First-principles data

crystal & space group & case & experiment & theory & remark & result \\
\hline
NaBaSb & P-62m & - & - & DFT-HSE06 & - & calculated bandgap 1.37 eV \\
thallium-doped SnSe with a dopant concentration of 10^18.44 cm⁻³, grown at 250 °C and anion share 1 & - & - & - & HSE (33% exact exchange) defect energies in mass action & - & log10 of the free hole concentration p in cm⁻³ 18.44; compensating charge density (log10 of the value in cm⁻³) 12.27 \\
CuBr:Li (30% CuI, [Li] = 10^16 cm⁻³, growth temperature 100 °C, anion share 0.7) & - & - & - & HSE (33% exact exchange) defect energies in mass action & an upper limit & compensating charge density (log10 of the value in cm⁻³) 12 \\
Ni4SiP & Pmc21 & - & - & DFT-r2SCAN & - & density 7.40 g cm⁻³; decomposition energy (negative if stable) 37 meV/atom; cohesive energy per atom 4.94 eV/atom; DOS at the Fermi level 0.56 per eV per atom \\
Li$_2$ZrTe$_3$ & C2/m, monoclinic & - & - & BEEF-vdW & - & net magnetic moment μ 0.00 μB/atom \\
Cs5GdO4 & P21 & - & - & DFT-r2SCAN & - & cell volume per atom 28.7 A^3/atom \\
CsCaBi & P4/nmm, tetragonal & H interstitial & - & r2SCAN+rVV10, against HSE06's band edges & - & donor depth below E$_c$ 0.84 eV; H$_i$ acceptor level above the VBM 0.94 eV; energy separation between the deepest defect level and the nearest band edge 0.81 eV \\
GaN: GaN with 2 N and 2 H added, in charge state +2, structure 8e333e & - & - & - & our DFT code (PBEsol) & - & energy relative to the starting structure -0.36 eV \\
GdPdP & P6$_3$/mmc, hexagonal & - & - & DFT-r2SCAN & - & density 8.49 g cm⁻³; decomposition energy (negative if stable) -39 meV/atom; cohesive energy per atom 5.19 eV/atom; DOS at the Fermi level 0.28 per eV per atom \\
CrTh2N3 & Immm & - & - & DFT-r2SCAN & - & maximum local magnetic moment 2.22 Bohr magnetons; magnetisation μ$_{0M}$ 0.00 T; absolute DOS spin polarization at E$_F$ 0.0 %; energy advantage of parallel spin alignment over the best alternative arrangement -269 meV per magnetic atom \\
InPS4 & I-4 & - & density 3.177 g/cm³ (tetragonal, calculated from X-ray cell) & r2SCAN+rVV10 & - & density 3.16 g cm⁻³; decomposition energy (negative if stable) 1 meV/atom; cohesive energy per atom 3.57 eV/atom \\
MnBrCl & P3m1 & - & - & r2SCAN+rVV10 & - & net magnetic moment μ 0.00 μB/atom \\
AcPd$_2$In (101) surface & Pnma, orthorhombic & - & - & DFT-r2SCAN & - & E$_{surf}$ 0.89 J/m2 \\
ZnBeO$_2$ (100) surface & Pna2$_1$, orthorhombic & - & - & band alignment in G0W0 (on r2SCAN's bands) & - & electron affinity χ of the lowest-energy surface from G_0W_0 2.63 eV \\
⅔ H + ⅓ Cl on the C face of 3C-SiC(111) at +2% strain & - & - & - & DFT-PBEsol & counted from the hydrogen-terminated face & induced surface stress Δσ$_s$ 0.0679 N/m \\
Li$_2$Ca$_2$O$_3$ & R$\bar{3}$m, rhombohedral & - & - & DD-r2SCANH & - & calculated bandgap 7.21 eV \\
KSnBr$_3$ & R$\bar{3}$, rhombohedral & - & - & r2SCAN+rVV10 & - & density 3.48 g cm⁻³; decomposition energy (negative if stable) 43 meV/atom; cohesive energy per atom 3.03 eV/atom \\
chalcopyrite MgSiP$_2$ & - & - & - & DFT-r2SCAN & - & net magnetic moment μ 0.00 μB/atom \\
CdP$_2$H$_6$I$_2$ & Cmc2$_1$, orthorhombic & - & - & r2SCAN+rVV10 & - & net magnetic moment μ 0.00 μB/atom \\
Na3YCl6 & R-3 & element: Na, temperature: 600, vacancies: 2 & - & PET-MAD corrected by r2SCAN+rVV10, by classical dynamics & - & log₁₀ of the sodium self-diffusion coefficient (or its upper limit) from molecular dynamics with a DFT-corrected interatomic potential at 600 K with 2% of Na sites vacant -6.64 cm²/s; base-10 logarithm of the partial ionic conductivity of sodium at 600 K with 2% of Na sites unoccupied (value or upper bound) -2.04 log₁₀ of S/cm \\
H|Si1Ge2Si1|CH3 at −2.8% strain with 16.5×10¹² holes per cm² & - & - & - & VASP (PBE, rigid bands) & - & Stark shift of the band gap -32 meV \\
NaAl$_3$Ti$_2$O$_9$ & R$\bar{3}$, rhombohedral & - & - & DFT-r2SCAN & - & net magnetic moment μ 0.00 μB/atom \\
YPtSn & P$\bar{6}$2m, hexagonal & - & - & DFT-r2SCAN & - & density 10.29 g cm⁻³; decomposition energy (negative if stable) -155 meV/atom; cohesive energy per atom 5.52 eV/atom; DOS at the Fermi level 0.29 per eV per atom \\
B2 RhGa & Pm-3m & (100) surface & - & DFT-r2SCAN & - & work function 4.38 eV \\